Computed values

Compound & Symmetry & System & Functional & Remark & Result \\
\hline
HgS & Pmn21 & (100) surface, 15.3 Å film & r2SCAN meta-GGA & - & surface energy 0.0 J/m^2 \\
B$_3$P$_2$Sb & P3m1 & neutral V$_{\mathrm{P}}$ defect (site 4 of 4), 48 atoms per supercell & HSE06 hybrid DFT & doubtful: the cell, or its vacuum, may be too small for this result & computed largest gap near E$_F$ 0.605 eV; computed ε(lowest unoccupied) − ε(highest occupied) 0.605 eV; largest atomic spin magnetic moment 0.362 μB \\
MgBeSi$_2$P$_4$ & I$\bar{4}$ & In$_{\mathrm{Si}}$ defect (site 1 of 2), sublattice concentration 1/10 & DD-r²SCANH & doubtful & net spin magnetic moment per cell 0.500 μB; largest atomic spin magnetic moment 0.040 μB \\
Sc2SbS & R-3m & - & SevenNet-l3i5 (machine-learned potential) & - & C44 42.28 GPa; Poisson's ratio (Voigt–Reuss–Hill average) 0.333; speed of sound (longitudinal, polycrystalline) 5.338 km/s; v$_t$ (polycrystal) 2.672 km/s; θ$_D$ from elastic constants 320.9 K \\
HfZrTaS6 & P312 & - & rVV10 & - & incompressibility 43 GPa \\
V$_8$Rh & I4/mmm & Fe$_{\mathrm{V}}$ defect (next to 8 V), sublattice concentration 1/24 & r²SCAN+rVV10 & - & substitution energy -0.1 eV \\
Ir$_2$S$_3$ (010) & Pbcn & film thickness 9.0 Å & mBEEF & - & conduction band minimum below the vacuum level 5.5 eV \\
ordered Hf$_{0.5}$Zr$_{0.5}$Ag (110) & P4mm & film thickness 4.8 Å & v2-sregTM & - & work function Φ 4.1 eV \\
cubic spinel CuCr$_2$O$_4$ & - & neutral V$_{\mathrm{O}}$ defect, 28 atoms per supercell & r2SCAN meta-GGA & - & average outward movement of the atoms coordinating the defect site 0.138 Å; maximum change in position of a host atom 0.362 Å \\
HfCoSi & Pnma & Al$_{\mathrm{Co}}$ defect, 25% Al substitution & HISS & - & D(E) averaged from about 0.4 eV below to about 0.4 eV above E$_F$ 0.269 states/eV per atom \\
Nb$_4$GaC$_2$ & R$\bar{3}$m & neutral Ga$_{\mathrm{C}}$ defect, 28 atoms per supercell & DFT (PBEsol) & - & D(E) averaged from about 0.4 eV below to about 0.4 eV above E$_F$ 0.499 states/eV per atom \\
Nb$_8$Ge (010) & Fmmm & film thickness 9.7 Å & HSE06 hybrid DFT & - & D(E) averaged from about 0.2 eV below to about 0.2 eV above E$_F$ 0.746 states/eV per atom \\
Ca$_4$CuAg$_3$Te$_4$F$_4$ & I$\bar{4}$2m & - & LAK & - & electron effective mass 0.28 m₀ \\
Y$_3$NiIn$_2$Ga$_3$ & P$\bar{6}$2m & - & HISS & - & D(E) averaged from about 0.2 eV below to about 0.2 eV above E$_F$ 0.291 states/eV per atom \\
Ta$_3$WS$_6$Se$_2$ & Imm2 & neutral Se$_{\mathrm{S}}$ defect (next to 2 Ta and 1 W), 24 atoms per supercell & HISS & - & D(E) averaged from about 0.4 eV below to about 0.4 eV above E$_F$ 0.326 states/eV per atom \\
HfZr3Sb2P2 & P3m1 & (11-20) surface, 7.6 Å film & r2SCAN meta-GGA & - & computed E$_g$ 0.0 eV \\
Bi$_2$As$_2$Se$_3$O$_4$ & Amm2 & - & r2SCAN meta-GGA & - & calculated density 7.057 g cm⁻³; nearest-neighbor distance averaged over all atoms 2.260 Å; a-axis length 8.090 Å; b-axis length 3.737 Å; cell parameter along the c axis 13.52 Å; mean separation ⟨d⟩ between bismuth and its 4 closest neighbors 2.358 Å \\
ZrTi$_3$V$_2$Si$_6$ & Pm & neutral Zr$_{\mathrm{Ti}}$ defect (next to 8 Si, 2 Ti and 2 Zr), vs. pure elements, 24 atoms/cell & DFT (PBEsol) & - & formation enthalpy 0.1 eV \\
Ca$_2$MnPd$_3$As$_4$ & P$\bar{4}$m2 & neutral Pd$_{\mathrm{As}}$ defect (site 2 of 3), 30 atoms per supercell & DFT (PBEsol) & - & D(E) averaged from about 0.4 eV below to about 0.4 eV above E$_F$ 0.483 states/eV per atom; spin polarization ratio near the Fermi energy 9.73 %; net spin magnetic moment per cell 10.15 μB; largest atomic spin magnetic moment 3.430 μB \\
Pd2Cd3In3 & Amm2 & - & PET-OMat-S (machine-learned potential) & - & V/N 21 A^3/atom \\
TaNb4Se2S2 & C2/m & (001) surface, 20.8 Å film & HSE06 hybrid DFT & - & D(E) averaged from about 0.2 eV below to about 0.2 eV above E$_F$ 0.337 states/eV per atom \\
InGa$_5$Al$_2$N$_8$ & P$\bar{4}$m2 & O$_{\mathrm{N}}$ defect (next to 1 Al and 3 Ga), sublattice concentration 1/16 & MACE-MPA-0 (machine-learned potential) & - & substitution energy -2.2 eV \\
ordered Sn$_{0.5}$Ge$_{0.25}$Si$_{0.25}$ & I$\bar{4}$2d & - & PET-OMat-S (machine-learned potential) & - & V/N 29 A^3/atom \\
Ba$_4$Ag$_2$N (010) & P2$_1$/m & film thickness 3.8 Å & MS-PBEl & doubtful: the cells may differ in a second way, such as a distortion that only some of them made, so their differences needn't come from the stated change & work function Φ 2.2 eV \\